compound & space group & case & method & surface energy [J/m²] \\
\hline
tetragonal DyCo2Si2 (dysprosium cobalt silicide) & I4/mmm & (100) surface plane, 3.8 Å thick film & DFT (PBEsol) & 2.26 \\